We ran r²SCAN+D4 on AgIBr2 (space group C2/m) (remark: doubtful) and found that its reciprocal of the direction-averaged inverse hole effective mass is 0.831 mₑ.
When a (110)-oriented surface of PtAu3 (space group P4/mmm, no. 123) (8.1 Å thick) is calculated with HSE06, the work function is 5.21 eV.
We ran r2SCAN on the (100) surface of Ag2HgGeSe4 (space group I-42m) (5.9 Å film) and found that its E_surf is 0.38 J/m^2.
We ran HSE06 on a neutral N vacancy (site 2 of 4) in NbW2AlN4 (space group Pm) (32-atom cell) and found that its DOS within ~0.4 eV of EF is 0.207 states/eV per atom.